{"compound": "2H-tungsten(IV) selenide", "system": "(Cl_Se + H_i) complex, 2H polytype, at the measured lattice, charge 0, Cs symmetry, local vibrational mode: the 3rd highest of 3, a bend or wag of H across its bonds to W and Cl", "method": "HSE06 hybrid DFT", "harmonic wavenumber [cm-1]": 684}